Calculated properties

formula; space group; case; theory; result
Cu4 In3 Ni4 Pd1; P3m1, #156; external pressure of 9 GPa; AM05; density of electronic states g(E) within roughly 0.4 eV on either side of the Fermi level 0.512 states/eV per atom
ZrTiSnS6; R-3; R-3 order with 0% unlike pairs; r²SCAN+D3(BJ); mean atomic volume 21.7 Å³ per atom